{"formula": "α-Al2O3", "sg": "R-3c", "case": "C on Al's site next to C on Al's site, charge +3, spin 1/2, about C1 symmetry, nucleus: Al with 6 O at 1.81 to 2.19 Å, 1.9 Å from the atom with the most spin", "xc": "PBEsol on HSE06 geometries", "remark": "the isotropic part lacks core polarization", "a_iso(²⁷Al) [MHz]": -14.2, "²⁷Al dipolar hyperfine coupling b (A∥ = a_iso + 2b) [MHz]": 0.80}
{"formula": "wurtzite AlN", "sg": "P63mc", "case": "Y on Al's site next to Y on Al's site, charge -1, spin 1/2, about Cs symmetry, nucleus: Al with 4 N at 1.85 to 1.90 Å, 3.18 Å from the atom with the most spin, mean of 2 alike", "xc": "r²SCAN on HSE06 geometries", "remark": "rough, as it's sensitive to the k-mesh; the isotropic part lacks core polarization", "a_iso(²⁷Al) [MHz]": 21.6, "²⁷Al dipolar hyperfine coupling b (A∥ = a_iso + 2b) [MHz]": 0.67}